Computed values

Q: What does r2SCAN+rVV10 give for a surface O atom (bonded to Hf, and to C of the adsorbate; 0.6 Å above the adsorbate-free surface's top heavy atom) beside intact adsorbed Mo(CO)6 on clean monoclinic HfO2(001) surface (adsorbed at a surface density of 0.95 × 10¹⁴ per cm²) (remark: the surface is metastable, as it has a lower form; a bond of the surface opens)?
A: The d_O-Hf is 2.07 Å and the r(O_surf–C_ads) is 1.27 Å.